Calculated properties

chalcopyrite copper aluminum diselenide, Ir_{Al}, 1 in 10 by r2SCAN → ΔE_sub 3.83 eV
cubic NbRhCu4 (space group F-43m), Mo_{Nb}, 1 in 4 by PBEsol → ΔE_sub 1.39 eV
Mg2Cd4Se5Te (space group P1), P substituting for Se (site 5 of 5), 1 in 20 by LDA (remark: doubtful: it includes the strain energy of another functional's geometry) → ΔE_sub 2.34 eV
trigonal Li2Sb (space group P31c), Cd_{Li} (13-fold site), 1 in 36 by LDA (remark: doubtful: it includes the strain energy of another functional's geometry) → ΔE_sub 0.65 eV
Nb2Pt3S8Se2 (space group P-3m1), Bi substituting for Se, 1 in 6 by r2SCAN+SOC (remark: doubtful: it includes the strain energy of another functional's geometry) → ΔE_sub 0.89 eV
CrFe4Ir (space group F-43m), Rh substituting for Ir, 1 in 4 by SCAN+rVV10 (remark: doubtful: it includes the strain energy of another functional's geometry) → ΔE_sub -0.03 eV
B3 aluminum antimonide, Hf_{Al}, 1 in 27 by r2SCAN+D3(BJ) (remark: doubtful: it includes the strain energy of another functional's geometry) → ΔE_sub 1.69 eV
orthorhombic Ca2Cu4GeAs3 (space group C222), Pb_{As} (4-fold site), 1 in 9 by r2SCAN → ΔE_sub 1.03 eV
orthorhombic PbSn2HgTe4 (space group Pmmm), Cu_{Sn}, 1 in 8 by r2SCAN (remark: doubtful: the cells may differ in a second way, such as a distortion that only some of them made, so their differences needn't come from the stated change) → ΔE_sub 1.06 eV
hexagonal WSTe (space group P-6m2), As_{Te}, 1 in 8 by r2SCAN+D3(BJ) → ΔE_sub 0.34 eV
tetragonal FeAl3Si2 (space group I4cm), Mn_{Fe}, 1 in 4 by HSE06 → ΔE_sub 0.76 eV
orthorhombic SrHfO3 (strontium hafnate) (space group Pnma), Bi_{Hf}, 1 in 8 by PBEsol (remark: doubtful) → ΔE_sub 8.37 eV
cubic FeCo2Ga (space group Fm-3m), Si_{Co}, 1 in 16 by MACE-MPA-0 (machine-learned potential) → ΔE_sub 1.23 eV
rhombohedral NaScIn2Cl6 (space group R3), Cd_{In} (site 2 of 2), 1 in 8 by r2SCAN → ΔE_sub 1.16 eV
tetragonal MgCu2Zn4 (space group I4/mmm), Ga_{Mg}, 1 in 4 by PET-OMat-S (machine-learned potential) → ΔE_sub 0.69 eV
orthorhombic Sr2Pt4Ga3Bi (space group C222), Li_{Ga} (4-fold site), 1 in 9 by BLYP (remark: doubtful: it includes the strain energy of another functional's geometry) → ΔE_sub -0.87 eV
Ti6Rh7Al16 (space group Fm-3m), Hf substituting for Ti, 1 in 6 by rSCAN (remark: doubtful: it includes the strain energy of another functional's geometry) → ΔE_sub -0.23 eV
monoclinic Y3Cu7Zn2 (space group C2/m), Sc_{Y} (16-fold site), 1 in 9 by r2SCAN+SOC (remark: doubtful: it includes the strain energy of another functional's geometry) → ΔE_sub -0.12 eV
zinc-blende indium phosphide (space group F-43m), Se_{In}, 1 in 16 by PBEsol → ΔE_sub 3.03 eV
gamma2-Mn5Al8, Mo_{Al} (next to 8 Al and 3 Mn), 1 in 16 by HSE06 → ΔE_sub -0.70 eV
NiAs-type aluminum arsenide (space group P63/mmc), Re_{Al}, 1 in 36 by HSE06 (remark: doubtful) → ΔE_sub 1.82 eV
orthorhombic ordered Mg0.5Cd0.25Hg0.25Te (space group Amm2), I_{Te} (next to 1 Cd, 1 Hg and 2 Mg), 1 in 16 by MACE-MPA-0 (machine-learned potential) → ΔE_sub 0.07 eV
trigonal Ni3CuAl6 (space group P3m1), Au_{Cu}, 1 in 4 by HSE06 → ΔE_sub -0.21 eV
tetragonal Cs2OsCl5Br (space group I4mm), S_{Br}, 1 in 4 by r2SCAN-L (remark: doubtful: it includes the strain energy of another functional's geometry) → ΔE_sub 0.85 eV